Task: estimate the optB86b-vdW on r2SCAN geometries result for Bi impurity in ditungsten carbide (W<sub>2</sub>C) (P-31m) (element-rich limits at μ<sub>i</sub> = μ<sub>i</sub>(pure element) or where a vacancy formation energy reaches zero, other compounds neglected) (remark: the same calculation in r2SCAN missed its lab check; this route is in doubt).
Answer: equilibrium activation energy of diffusion by W vacancies, from its most stable site (W-rich) 3.64 eV and equilibrium activation energy of diffusion by W vacancies, from its most stable site (C-rich) 3.56 eV